Simulation summary

Ba2IrGe in R3m, 193Ir Mössbauer spectrum; r²SCAN+rVV10; δ_IS (Ir, rel. to Ir metal): 0.80 mm/s
Ru2Ir in Pnma, 193Ir Mössbauer spectrum; DFT-r2SCAN; δ_IS (Ir, rel. to Ir metal): 0.91 mm/s
CsK2IrO4 in I4/mmm, 193Ir Mössbauer spectrum; DFT-r2SCAN; δ_IS (Ir, rel. to Ir metal): 2.91 mm/s
Y3Ir in Pnma, 193Ir Mössbauer spectrum; DFT-r2SCAN; δ_IS (Ir, rel. to Ir metal): 2.64 mm/s